HSE06 run on Mo2RuTe4 (P1), neutral Te_{Mo} (site 3 of 4), 28 atoms/cell finished: calculated energy gap between occupied and unoccupied states = 0.000 eV